crystal  symmetry  case  method  remark  result
SiOCN glass (H atomic fraction 11%, model stoichiometry Si40O40N18C10H14)  -  reaction Si-O + H2 → Si-H + H-O of one molecule with one Si-O bond, at one 1.63 Å bond picked as typical, with the attacked Si bonded to 3 O and 1 C, and the leaving O to 2 Si at an angle of 160° to the bond, before the molecule comes  r2SCAN+rVV10  the glass is a bond-switching model  net Bader charge of the silicon atom under attack 3.14 e; Bader effective charge of the departing O atom -1.64 e
elimination of a neutral I atom from the gas-phase PbI4⁺ cation, with rearrangement of the resulting PbI3⁺  -  -  ωB97M-V//ωB97X-D3(BJ)  not checked against measurements  reaction energy for dissociation at 0 K 0.19 eV
bare Pt(111)  -  reaction HfCp2Cl2 → C10H9Cl2Hf* + H* (by C-H scission; HfCp2Cl2 = dichlorobis(cyclopentadienyl)hafnium), 1.07 nm² cell  r2SCAN+rVV10  its electronic state is in doubt  dTS(C–H) of the bond cleaved in the reaction 1.42 Å; lower bound on the magnitude of the imaginary vibrational frequency at the transition state 599 cm^-1; ZPE contribution to the energy of the transition state measured from the separated reactants -0.17 eV
ZrF4(100) in the β phase  -  reaction Zr(C2H5)* + F* + Zn(C2H5)2(g) → Zr(C2H5)2* + ZnF(C2H5)(g) at a top Zr atom (originally bonded to 6 F), simulation cell with a 1.54 nm² cross-section parallel to the surface  rev-vdW-DF2//r2SCAN+rVV10  not checked against measurements  reaction energy for uptake of the ligand 1.49 eV
the reaction Ru(acac)2* → Ru(CH3C(O)CHC(CH2)O)(acac)* + H* on Ru(0001)  -  acac: acetylacetonate  rev-vdW-DF2  this method missed its lab check  reaction barrier measured from the adsorbed reactant 0.23 eV
amorphous phase of In-Ga-Zn-O with 3:1:2 cation stoichiometry  -  96 O atoms, defect-free, melt-quenched sample 7  HSE06 on r2SCAN geometries  such values missed their lab check; a learned potential made the glass  average magnitude of the ¹⁷O quadrupole coupling constant C_Q over all O atoms 3.21 MHz; average absolute ¹⁷O NQCC (C_Q) across the 29 sites bonded to 3 metal cations 4.45 MHz; average absolute ¹⁷O NQCC (C_Q) across the 67 sites bonded to 4 metal cations 2.67 MHz
a-GeO2  -  reaction Ge-O + HF → Ge-F + H-O of one molecule with one Ge-O bond, breaking one 1.73 Å bond, chosen for its low saddle-point energy, between an attacked Ge with 4 O ligands and a leaving O linking 2 Ge at an angle of 130°  r2SCAN+rVV10  a learned potential made the glass  ΔZPE of the pre-reaction complex (vs. free molecule + bare glass) 0.08 eV
clean a-InGaZnO4 slab  -  N atom (bonded to 2 C and Ti; one of 2 alike) of intact adsorbed Ti(NMe2)4, surface coverage 0.86 nm⁻²  PBEsol ΔSCF on r2SCAN+rVV10 geometries  not checked against measurements; one small patch, and a learned potential made the glass; at best metastable, as a reacted form is lower  N 1s binding energy minus that of N bonded to 2 C and Ti in gas-phase Ti(NMe2)4 0.59 eV
antipolar Pbca phase of ZrO2 with Ba substituted on 3.12% of the cation sites and 1.56% of the O sites vacant for charge compensation  -  coherent with the (111) plane of the polar phase at +3% biaxial strain, in its own most stable orientation, one SQS supercell (Zr31BaO63)  LDA  not checked against measurements  theoretical band gap (counting any defect levels) 3.57 eV
TiP-type ZrAs  P63/mmc, #194  cell and coordinates from the r²SCAN meta-GGA  HSE06 + Boltzmann transport with a constant relaxation time  the same calculation in r2SCAN missed its lab check on Hall coefficients for a constant mean free path  ordinary RH (B ∥ a, B → 0, 295 K) -19.8 ×10⁻¹⁰ m³/C; ordinary Hall resistivity per unit field ρH/B at 295 K for weak B along c (negative for electron-like conduction) -8.47 ×10⁻¹⁰ m³/C; orientationally averaged weak-field ordinary Hall coefficient at 295 K -16.1 ×10⁻¹⁰ m³/C
a-Hf2Si2O5N2  -  reaction Si-N + NH3 → Si-NH2 + H-N of one molecule with one Si-N bond, at one 1.78 Å bond picked for a low transition state and for a low product, with the attacked Si bonded to 3 O and 1 N, and the leaving N to 3 Si at angles of 116° and 120° to the bond  r2SCAN+rVV10  barely checked against measurements; a learned potential made the glass; probably about 0.2 eV too low, to judge by coupled cluster on molecules; the search is unsure in glasses with a metal  ETS (vs. free gas + empty glass) 0.09 eV; barrier height from the molecule's lowest-energy configuration adjacent to the bond 0.25 eV
Sr3Tl5  Cmcm  r2SCAN structure, axes b < a < c  LAK  -  ρλ along the a axis at constant λ 34.9 ×10⁻¹⁶ Ω m²; ρλ along the b axis at constant λ 33.7 ×10⁻¹⁶ Ω m²; product of bulk resistivity and electron mean free path for current along c, with constant mean free path 25.1 ×10⁻¹⁶ Ω m²; resistivity-mean free path product ρλ in the constant-λ approximation (from the orientationally averaged conductivity) 30.5 ×10⁻¹⁶ Ω m²
bare NiO(100)  -  recoil ejection of O from the surface, kick along the outward normal to the O atom, which has 5 O-Ni bonds to the surface and is outermost, 1.38 nm² cell at 0 K, one trajectory after a recoil of 7.579 eV  r2SCAN molecular dynamics  -  attractive force drawing O back to the surface after 67.01 fs 0.49 eV/Å; attractive force drawing O back to the surface after 88.01 fs 0.25 eV/Å
Mn substituting for Si at the Σ11 (113)[1-10] symmetric tilt grain boundary in fluorite CoSi2  -  2.13 solute atoms per nm²  r2SCAN + Landauer transport  this method missed its lab check on pure metals' clean boundaries; what a magnetic solute adds depends strongly on the functional; may not be converged  spin-up channel area-specific resistance 2.75 fΩ m²; spin-resolved specific resistance (spin down) 3.13 fΩ m²
slab model of the monoclinic Hf0.5Zr0.5O2 (-111) surface (P21/c, free-standing, 3 cation layers)  -  plane-by-plane Hf/Zr ordering, uncovered surfaces  r2SCAN+rVV10  this method missed its lab check  cation layer 1–2 spacing change vs. bulk (layer 1 at surface, avg. of both sides) 0.6 %
gas-phase reaction IrHCl3⁻ → IrHCl2 + Cl⁻  -  -  ωB97M-V//ωB97X-D3(BJ)  not checked against measurements  reaction energy for dissociation at 0 K 2.34 eV